First-principles data

* ilmenite-type zinc metasilicate, +1.5% [1-100] uniaxial strain: PBE0 theoretical band gap 6.2 eV
* NiCo2RuSi8 in R3m, (10-10) biaxial strain, ε = +2%: PBE atomic volume 14 Å³ per atom